Calculated properties

| Compound | Space group | Method | min. optical phonon freq. at Γ (imag. as negative) [cm^-1] |
|---|---|---|---|
| Rh₃Sr₂Zn | R3̄m, rhombohedral | PET-MAD-S 1.6 (machine-learned potential) | 92.34 |